Simulation summary

RuAl (Pm-3m, No. 221), freestanding 1.04-nm-thick (100)-oriented thin film, 7 atomic layers, both faces Al-terminated, with 5.6 N atoms/nm² adsorbed in an ordered layer on the top face / PBEsol on rescaled r2SCAN geometries (remark: this method missed its lab check on elements' work functions) / work function (mean of the top and bottom faces): 3.61 eV
an adlayer of atomic Zn on Ir(111), 1.03 nm² cell / rev-vdW-DF2 (remark: lies above a mixture of thinner and denser layers in rev-vdW-DF2) / work function (3.9 per nm²): 4.73 eV / mean Bader charge per adsorbate (3.9 per nm²): 0.29 e / work function (5.8 per nm²): 4.55 eV / mean Bader charge per adsorbate (5.8 per nm²): 0.28 e / work function (7.8 per nm²): 4.66 eV / mean Bader charge per adsorbate (7.8 per nm²): 0.24 e
bare Cu(111), inhibitor layer of pentanenitrile (bound by BuCN → C5H8N* + ½ H2), 1.48 nm² cell, 0.7 molecules per nm² / r2SCAN+rVV10 (remark: this layer may not form) / work function: 4.49 eV
NH2 adsorbed on Ru(0001), 1.02 nm² cell / rev-vdW-DF2 / work function (13.8 per nm²): 3.04 eV / mean Bader charge per adsorbate (13.8 per nm²): -0.36 e / work function (15.7 per nm²): 3.29 eV / mean Bader charge per adsorbate (15.7 per nm²): -0.34 e
initially bare Al(100), after adsorbing 0.8 F per nm², 1.27 nm² cell / rev-vdW-DF2//r2SCAN+rVV10 (remark: r2SCAN+rVV10 missed its lab check on level shifts) / work function: 4.45 eV / change in work function from the unmodified surface: 0.01 eV
initially bare Mo(100), after adsorbing 10.1 F per nm², 0.79 nm² cell / rev-vdW-DF2//r2SCAN+rVV10 (remark: r2SCAN+rVV10 missed its lab check on level shifts; r2SCAN+rVV10's magnetism here may be an artefact) / work function: 5.99 eV / change in work function from the unmodified surface: 1.63 eV
pseudomorphic Al film on Mg(0001), 3 monolayers / r2SCAN+rVV10 / work function: 4.44 eV / shortest distance from the first layer to substrate Mg: 2.95 Å / magnitude of the top layer's Hirshfeld spin moment per atom: 0.00 μB
Cp overlayer on the mixed Al/Sc-terminated (111) face of Al3Sc, 2.03 nm² cell / rev-vdW-DF2 (remark: the surface itself rearranges; at best metastable in rev-vdW-DF2; a forced packing, past saturation) / work function (3.9 per nm²): 4.13 eV / mean Bader charge per adsorbate (3.9 per nm²): -0.64 e
RhAl (Pm-3m, No. 221), freestanding 0.45-nm-thick (100)-oriented thin film, 3 atomic layers, both faces Al-terminated / RPBE on rescaled r2SCAN geometries (remark: this method missed its lab check on elements' work functions; the relaxation wasn't fully converged) / work function: 4.11 eV
CH3C-covered Si-terminated NiSi2(111), 1.15 nm² cell / rev-vdW-DF2 (remark: the surface itself rearranges) / work function (4.3 per nm²): 4.07 eV / mean Bader charge per adsorbate (4.3 per nm²): -1.45 e / work function (5.2 per nm²): 4.00 eV / mean Bader charge per adsorbate (5.2 per nm²): -1.48 e / work function (6.1 per nm²): 3.95 eV / mean Bader charge per adsorbate (6.1 per nm²): -1.51 e
SiF adlayer on the Co/Si-terminated CoSi2(110) surface, 1.21 nm² cell / rev-vdW-DF2 (remark: at best metastable in rev-vdW-DF2) / work function (12.4 per nm²): 6.73 eV / mean Bader charge per adsorbate (12.4 per nm²): 0.11 e
Rh (Fm-3m, No. 225), freestanding 1.14-nm-thick (100)-oriented thin film, 6 atomic layers, with 6.9 N atoms/nm² adsorbed in an ordered layer on the top face / RPBE on rescaled r2SCAN geometries (remark: this method missed its lab check on elements' work functions) / work function (mean of the top and bottom faces): 5.05 eV
pseudomorphic Ni film on Rh(110), 1 monolayer / r2SCAN+rVV10 (remark: the slab's magnetism may be an artefact) / work function: 4.50 eV / shortest distance from the first layer to substrate Rh: 2.46 Å / Bader charge per atom of the first layer: 0.19 e / magnitude of the top layer's Hirshfeld spin moment per atom: 1.05 μB / top layer's d-band centre relative to the Fermi level: -1.71 eV
SiCl adsorbed on Pt(111), 1.29 nm² cell / rev-vdW-DF2 (remark: the surface itself rearranges) / work function (4.7 per nm²): 5.66 eV / mean Bader charge per adsorbate (4.7 per nm²): 1.21 e / work function (7.8 per nm²): 5.20 eV / mean Bader charge per adsorbate (7.8 per nm²): 1.24 e
CO adlayer on the Co/Si-terminated CoSi(100) surface, 1.17 nm² cell / rev-vdW-DF2 / work function (6.0 per nm²): 5.80 eV / mean Bader charge per adsorbate (6.0 per nm²): -0.22 e / work function (8.5 per nm²): 5.84 eV / mean Bader charge per adsorbate (8.5 per nm²): -0.31 e / work function (10.2 per nm²): 5.71 eV / mean Bader charge per adsorbate (10.2 per nm²): -0.30 e
bare NiAl(110) following nitrogen adsorption, 8.7 × 10¹⁴ cm⁻² N added, 0.92 nm² cell / r2SCAN+rVV10 (remark: a rebuilt layer, which a real surface needn't reach; r2SCAN+rVV10's magnetism here may be an artefact; this coverage is unstable against its neighbours, or a lower structure was missed; this method missed its lab check on level shifts) / work function: 3.88 eV / change in work function from the unmodified surface: -1.00 eV
TaP (I41md, No. 109), freestanding [110]-oriented nanowire, 0.41 nm in diameter,, 4 atoms per repeat, as Ta2P2 / PBEsol on rescaled r2SCAN geometries (remark: this method missed its lab check on elements' work functions) / work function: 4.64 eV
SiF-covered Si-terminated NbSi2(10-12), 1.53 nm² cell / rev-vdW-DF2 (remark: the surface itself rearranges; at best metastable in rev-vdW-DF2) / work function (11.7 per nm²): 6.46 eV / mean Bader charge per adsorbate (11.7 per nm²): -0.06 e / work function (13.0 per nm²): 6.37 eV / mean Bader charge per adsorbate (13.0 per nm²): -0.07 e
OH-covered Si-terminated Mo5Si3(110), 1.01 nm² cell / rev-vdW-DF2 (remark: the surface itself rearranges) / work function (19.9 per nm²): 3.89 eV / mean Bader charge per adsorbate (19.9 per nm²): -0.72 e
H-covered Ni(100) at a coverage of 1.0 H atoms/nm², starting from the clean surface, 0.96 nm² cell / RPBE//r2SCAN+rVV10 (remark: r2SCAN+rVV10 missed its lab check on level shifts) / work function: 4.79 eV / change in work function from the unmodified surface: 0.01 eV
pseudomorphic Pt on Os(0001), 1 monolayer / r2SCAN+rVV10 / work function: 5.37 eV / shortest distance from the first layer to substrate Os: 2.79 Å / Bader charge per atom of the first layer: -0.18 e / magnitude of the top layer's Hirshfeld spin moment per atom: 0.00 μB / top layer's d-band centre relative to the Fermi level: -2.77 eV
Mo single atom on pristine 1H-phase TaS2 monolayer, free-standing, where it lands, in a periodic sheet of 48 atoms / rev-vdW-DF2 / work function (on the atom's side): 5.46 eV
NiSi (Pnma, No. 62), freestanding [001]-oriented nanowire, 0.47 nm in diameter,, 8 atoms per repeat, as Ni4Si4 / RPBE on rescaled r2SCAN geometries (remark: this method missed its lab check on elements' work functions) / work function: 4.52 eV
pseudomorphic Ir on Ag(100), 2 monolayers / r2SCAN+rVV10 / work function: 5.89 eV / shortest distance from the first layer to substrate Ag: 2.88 Å / Bader charge per atom of the first layer: -0.05 e / magnitude of the top layer's Hirshfeld spin moment per atom: 0.28 μB / top layer's d-band centre relative to the Fermi level: -2.13 eV
Cl adatom overlayer on Al/Co-terminated CoAl(110), 0.91 nm² cell / rev-vdW-DF2 / work function (1.1 per nm²): 4.96 eV / mean Bader charge per adsorbate (1.1 per nm²): -0.66 e / work function (3.3 per nm²): 4.90 eV / mean Bader charge per adsorbate (3.3 per nm²): -0.65 e / work function (4.4 per nm²): 4.84 eV / mean Bader charge per adsorbate (4.4 per nm²): -0.65 e
CN-covered N-terminated ε-TaN(10-11) surface, 1.12 nm² cell / rev-vdW-DF2 / work function (4.5 per nm²): 5.73 eV / mean Bader charge per adsorbate (4.5 per nm²): -0.97 e / work function (5.4 per nm²): 6.00 eV / mean Bader charge per adsorbate (5.4 per nm²): -0.89 e / work function (7.1 per nm²): 6.80 eV / mean Bader charge per adsorbate (7.1 per nm²): -0.61 e
Al3Ti (I4/mmm, No. 139), freestanding 1.93-nm-thick (001)-oriented thin film, D022 structure, 9 atomic layers, both faces Al-terminated / RPBE on rescaled r2SCAN geometries (remark: this method missed its lab check on elements' work functions) / work function: 4.11 eV
single Pt atom on freestanding graphene containing a C monovacancy at 4% biaxial tension, where it lands, in a periodic sheet of 71 atoms / r2SCAN+rVV10 / work function (on the atom's side): 4.34 eV
Cp-covered Si-terminated TaSi2(10-12), 2.04 nm² cell / rev-vdW-DF2 (remark: a forced packing, past saturation) / work function (5.9 per nm²): 3.96 eV / mean Bader charge per adsorbate (5.9 per nm²): -0.69 e
pseudomorphic Ta on bare TaC(100), 3 monolayers / r2SCAN+rVV10 / work function: 4.09 eV / shortest distance from the first layer to substrate C: 2.15 Å / Bader charge per atom of the first layer: 0.42 e / magnitude of the top layer's Hirshfeld spin moment per atom: 0.00 μB / top layer's d-band centre relative to the Fermi level: 0.78 eV
RhSi (P213), free-standing 1.08 nm thick (111) film, 16 atomic layers, unlike faces with the top one Rh-terminated and cut 0.81 Å above the next Si layer / RPBE on rescaled r2SCAN geometries (remark: this method missed its lab check on elements' work functions) / work function (mean of the top and bottom faces): 4.69 eV
O-covered W(110) at a coverage of 21.2 O atoms/nm², starting from the clean surface, 0.85 nm² cell / rev-vdW-DF2//r2SCAN+rVV10 (remark: a rebuilt layer, which a real surface needn't reach; r2SCAN+rVV10 missed its lab check on level shifts; this coverage is unstable against its neighbours, or a lower structure was missed) / work function: 6.24 eV / change in work function from the unmodified surface: 1.24 eV